compound	space group	case	theory	single-crystal elastic constant C33 [GPa]	single-crystal elastic constant C44 [GPa]	Poisson's ratio (Voigt–Reuss–Hill average)
CsRbCdFeH6	P3m1	on the lattice of CsRbMgFeH6	r²SCAN	183.1	4.83	0.298